At the r2SCAN+rVV10 level, a free-standing (011) film of 8 cation layers cut from polar orthorhombic (Pca21) ZrO2 (polar axis c, 1×2 cell, with 3 × (OH⁻ added on the positive face and H⁺ added on the negative face) per 76 Å² cell) (remark: not checked against measurements; it may have no barrier to the lower form; only metastable) shows a change from the bulk in the spacing between cation layers 1 and 2 (counted from the polarization's positive face) of -14.7 %, a change from the bulk in the spacing between cation layers 2 and 3 (counted from the polarization's positive face) of 6.3 %, a change from the bulk in the spacing between cation layers 3 and 4 (counted from the polarization's positive face) of -3.6 %, a change from the bulk in the spacing between cation layers 4 and 5 (counted from the polarization's positive face) of -1.4 %, a change from the bulk in the spacing between cation layers 5 and 6 (counted from the polarization's positive face) of -1.1 % and a change from the bulk in the spacing between cation layers 6 and 7 (counted from the polarization's positive face) of 2.2 %.
At the r2SCAN+rVV10 level, an unsupported (011) nanosheet comprising 8 cationic layers of orthorhombic Pca21-Hf0.5Zr0.5O2 (P ∥ c, alternating Hf/Zr planes, 1 × (NH2⁻ on the P+ face, H⁺ on the P− face) adsorbed per 37 Å²) (remark: not checked against measurements) shows a change from the bulk in the spacing between cation layers 1 and 2 (counted from the polarization's positive face) of -22.4 %, a change from the bulk in the spacing between cation layers 2 and 3 (counted from the polarization's positive face) of 10.6 %, a change from the bulk in the spacing between cation layers 3 and 4 (counted from the polarization's positive face) of -3.2 %, a change from the bulk in the spacing between cation layers 4 and 5 (counted from the polarization's positive face) of 2.6 %, a change from the bulk in the spacing between cation layers 5 and 6 (counted from the polarization's positive face) of -2.3 % and a change from the bulk in the spacing between cation layers 6 and 7 (counted from the polarization's positive face) of 4.6 %.
At the r2SCAN+rVV10 level, an unsupported (111) nanosheet comprising 5 cationic layers of orthorhombic Pca21-HfO2 (polar axis along c, 1 HF adsorbed on each surface per 45 Å² cell) (remark: not checked against measurements) shows a change from the bulk in the spacing between cation layers 1 and 2 (counted from the polarization's positive face) of 0.4 %, a change from the bulk in the spacing between cation layers 2 and 3 (counted from the polarization's positive face) of 0.7 %, a change from the bulk in the spacing between cation layers 3 and 4 (counted from the polarization's positive face) of 1.0 % and a change from the bulk in the spacing between cation layers 4 and 5 (counted from the polarization's positive face) of 0.3 %.